r²SCAN on r²SCAN+rVV10 geometries predicts that a freestanding (-111)-oriented monoclinic HfO2 (P21/c) thin film with a thickness of 6 cation layers (bare, doped with 1 Mg for Hf and 1 O vacancy per 44 Å² cell, dopants in the second cation layer) (remark: the same calculation in r2SCAN+rVV10 missed its lab check) has a segregation energy from the film's middle (negative if favorable) of -0.290 eV per Mg.